{"formula": "TiCl3", "case": "Sn substituting for Ti in a sheet, 12.5% Sn", "xc": "PBE", "ionization potential [eV]": 5.4}
{"formula": "ZnS (zinc sulfide)", "case": "(110)-oriented film, thickness ≈ 10 Å, Se substituted for the outermost S", "xc": "HSE06+D3(BJ)", "calculated smallest direct gap [eV]": 3.251}
{"formula": "RuIrSi4", "sg": "R-3m", "case": "(11-20) surface, 7.7 Å film", "xc": "PBEsol", "mean distance to the nearest neighbour [Å]": 2.399, "distance between the film's outermost nuclei [Å]": 6.129, "shortest distance between two atoms [Å]": 2.363}
{"formula": "orthorhombic CLi2Sr2Te(1 0 0)", "sg": "Pmn21, no. 31", "case": "film 8.2 angstroms in thickness", "xc": "PBEsol", "surface energy [J/m²]": 0.5}